When CoAu₅In₂Bi₂ [P3m1] is calculated with PET-OMat-S (machine-learned potential), the minimum optical phonon frequency ω_min at the Γ point (imaginary modes negative) is 23.20 cm-1.
When AlB₃NP₃ [Pm] is calculated with MACE-MPA-0 (machine-learned potential), the minimum optical phonon frequency ω_min at the Γ point (imaginary modes negative) is 139.9 cm-1.
We ran PET-MAD-S 1.6 (machine-learned potential) on CaPt₂AlGa [P4/nmm] and found that its minimum optical phonon frequency ω_min at the Γ point (imaginary modes negative) is 47.76 cm-1.
When C₆H₆N₂O₂Te [P-1] (pressure: 1.5 GPa) is calculated with r2SCAN+D3(BJ), the minimum optical phonon frequency ω_min at the Γ point (imaginary modes negative) is 39.72 cm-1.
When LaNiGe [P6₃/mmc] is calculated with PET-OMat-S (machine-learned potential), the minimum optical phonon frequency ω_min at the Γ point (imaginary modes negative) is 70.66 cm-1.
We ran rigid-ion Morse (force field) on Sr₂ZrSnO₆ [C2/m] and found that its minimum optical phonon frequency ω_min at the Γ point (imaginary modes negative) is 45.95 cm-1.
We ran MACE-MPA-0 (machine-learned potential) on CoPt₁₂Rh₃ [P4/mmm] and found that its minimum optical phonon frequency ω_min at the Γ point (imaginary modes negative) is 45.71 cm-1.
When MgZr₃C [Pm-3m] is calculated with MACE-MPA-0 (machine-learned potential), the minimum optical phonon frequency ω_min at the Γ point (imaginary modes negative) is 125.0 cm-1.
We ran DFT-PBEsol on HfZr₄In [Cmmm] and found that its minimum optical phonon frequency ω_min at the Γ point (imaginary modes negative) is 96.77 cm-1.
When BaGa₂GeO₆ [R-3] is calculated with SevenNet-l3i5 (machine-learned potential), the minimum optical phonon frequency ω_min at the Γ point (imaginary modes negative) is 67.24 cm-1.
When LaFe₂Sn [P6₃/mmc] is calculated with DFT-r2SCAN (remark: doubtful), the minimum optical phonon frequency ω_min at the Γ point (imaginary modes negative) is -65.01 cm-1.
When TaNbInC [P-3m1] is calculated with DFT-HSE06, the minimum optical phonon frequency ω_min at the Γ point (imaginary modes negative) is 63.74 cm-1.